First-principles data

NiSi2/GaSb(100) interface; r2SCAN with HSE06 band edges (remark: this method failed a lab check: a barrier's change between two contacts on one III–V crystal; this method failed a lab check: a barrier's change between two nitrides or other such compounds on Si or Ge); Schottky barrier height for electrons: 0.400 eV; Schottky barrier height for holes: 0.138 eV
hexagonal AgAlO2(10-10)/cubic BeTe(110) interface; r2SCAN+rVV10 with HSE06 band edges; valence band step from BeTe to AgAlO2: -2.36 eV; conduction band step from BeTe to AgAlO2: -1.87 eV